Computed values

Cu₂CdSiTe₂S₂ [#5], neutral V_Te center by DFT-r2SCAN → net moment change per monovacancy (ΔM_vac) 0.00 μ_B
LiAlGeSe₄ [#82], neutral V_Se center by DFT-r2SCAN → net moment change per monovacancy (ΔM_vac) 0.00 μ_B
MgZn₂S₃ [#36], neutral V_S center by DFT-r2SCAN → net moment change per monovacancy (ΔM_vac) 0.00 μ_B
CsGeTaS₅ [#2], neutral V_S center by DFT-r2SCAN → net moment change per monovacancy (ΔM_vac) 0.00 μ_B
Mg₂CdTe₃ [#9], neutral V_Cd center by r²SCAN+rVV10 → net moment change per monovacancy (ΔM_vac) 0.00 μ_B
AgCd2GaTe2S2 [Fmm2], neutral Cd vacancy by r²SCAN+rVV10 → net moment change per monovacancy (ΔM_vac) 0.00 μ_B
MgHf3Pt2 [Fd-3m], neutral Hf vacancy by DFT-r2SCAN → net moment change per monovacancy (ΔM_vac) 0.00 μ_B
GeSiS₃ [#14], neutral V_S center by DFT-r2SCAN → net moment change per monovacancy (ΔM_vac) 0.00 μ_B
SrPb₃S₄ [#166], neutral V_S center by r²SCAN+rVV10 → net moment change per monovacancy (ΔM_vac) 0.00 μ_B
Ca₂Ir₂Cu [#15], neutral V_Ca center by DFT-r2SCAN → net moment change per monovacancy (ΔM_vac) 0.00 μ_B
AgIn2SbTe2 [I-4m2], neutral Ag vacancy by r²SCAN+rVV10 → net moment change per monovacancy (ΔM_vac) 0.00 μ_B
In₆Se₇ [#11], neutral V_In center by DFT-r2SCAN → net moment change per monovacancy (ΔM_vac) 0.00 μ_B
Pt₃Sn₂Sb [#63], neutral V_Sn center by DFT-r2SCAN → net moment change per monovacancy (ΔM_vac) 0.00 μ_B
Ag₂SnTe₃ [#44], neutral V_Te center by r²SCAN+rVV10 → net moment change per monovacancy (ΔM_vac) 0.00 μ_B
Ti₃Sn₂O₁₀ [#35], neutral V_O center by DFT-r2SCAN → net moment change per monovacancy (ΔM_vac) 0.00 μ_B
Ca₂GaSnN [#11], neutral V_N center by DFT-r2SCAN → net moment change per monovacancy (ΔM_vac) 0.00 μ_B
PtGeS [#29], neutral V_S center by r²SCAN+rVV10 → net moment change per monovacancy (ΔM_vac) 0.00 μ_B
α-Li₂IrO₃, neutral V_O center by DFT-r2SCAN → net moment change per monovacancy (ΔM_vac) 0.00 μ_B
UNi4Zn [F-43m], neutral Zn vacancy by DFT-r2SCAN → net moment change per monovacancy (ΔM_vac) 2.49 μ_B
ScZr₄N₆ [#12], neutral V_N center by DFT-r2SCAN → net moment change per monovacancy (ΔM_vac) 0.00 μ_B
BiCuTe₂ [#156], neutral V_Te center by r²SCAN+rVV10 → net moment change per monovacancy (ΔM_vac) 0.00 μ_B
Sc₃BO₆ [#62], neutral V_O center by DFT-r2SCAN → net moment change per monovacancy (ΔM_vac) 0.00 μ_B
Sr₂CaMoO₆ [#14], neutral V_Ca center by DFT-r2SCAN → net moment change per monovacancy (ΔM_vac) 0.00 μ_B
sulvanite Cu3NbTe4 [P-43m], neutral Cu vacancy by DFT-r2SCAN → net moment change per monovacancy (ΔM_vac) 0.00 μ_B
Ba2GaGeN [P21/m], neutral N vacancy by DFT-r2SCAN → net moment change per monovacancy (ΔM_vac) 0.00 μ_B
wurtzite-stannite Cu₂CdSnS₄, neutral V_Cu center by DFT-r2SCAN → net moment change per monovacancy (ΔM_vac) 0.00 μ_B
SrAg₃Sb₂ [#164], neutral V_Sr center by DFT-r2SCAN → net moment change per monovacancy (ΔM_vac) 0.00 μ_B
Fe₃Pd₈ [#12], neutral V_Fe center by DFT-r2SCAN → net moment change per monovacancy (ΔM_vac) -3 μ_B
ZnInGaTe4 [I-4], neutral Zn vacancy by r²SCAN+rVV10 → net moment change per monovacancy (ΔM_vac) 0.00 μ_B
AgPd₂Se₄ [#10], neutral V_Se center by r²SCAN+rVV10 → net moment change per monovacancy (ΔM_vac) 0.00 μ_B
Cd2TeO5 [P21/c], neutral O vacancy by DFT-r2SCAN → net moment change per monovacancy (ΔM_vac) 0.00 μ_B
Ag2InGaO4 [C2/m], neutral O vacancy by DFT-r2SCAN → net moment change per monovacancy (ΔM_vac) 0.00 μ_B